According to HSE06@PBE, ordered MoS0.5Se1.5 in P-3m1, trigonal has a computed minimum direct energy gap of 1.910 eV. At the r²SCAN level, Zn3BN3 in P4/mmm, tetragonal (remark: doubtful: it includes the strain energy of another functional's geometry) shows a ΔHf of -0.12 eV atom⁻¹. At the GFN1-xTB (tight binding) level, ordered In0.5Ga0.375Al0.125N in Pm, monoclinic shows a lowest Γ-point phonon frequency excluding acoustic modes (imaginary reported as negative) of 52.94 cm⁻¹. According to SevenNet-l3i5 (machine-learned potential), Sr3Ti2HfO9 in P4/mmm has a ΔHf of -3.20 eV atom⁻¹. According to LDA, CoPdTe4 in P2/m, monoclinic has a lowest Γ-point phonon frequency excluding acoustic modes (imaginary reported as negative) of 88.57 cm⁻¹. According to PBE, Ga4Al4N5P3 in Pm has a cell volume per atom of 14.4 Å^3/atom. According to MACE-MPA-0 (machine-learned potential), Zr8O13 in R-3, rhombohedral has a cell volume per atom of 14.6 Å^3/atom. According to PBEsol, NbW in Cmmm, orthorhombic (uniaxial [010] strain of -1.5%) has a unit cell dimension a of 3.212 angstrom, a unit-cell parameter b of 4.448 angstrom, a lattice constant c of 4.582 angstrom, a density ρ of 14.04 g cm⁻³, an avg. NN distance rNN of 2.743 angstrom and a shortest W nearest-neighbour distance of 2.743 angstrom.